Computed values

Task: estimate the r2SCAN result for K2PbSTe (P21/m).
Answer: shortest Pb–neighbor distance in the first coordination shell 2.564 Å and longest Pb–X distance (X = first-shell neighbor) 2.564 Å

Q: What does HSE06 give for MgPb2SnSe4 (C2/m)?
A: The shortest Pb–neighbor distance in the first coordination shell is 2.959 Å and the longest Pb–X distance (X = first-shell neighbor) is 3.221 Å.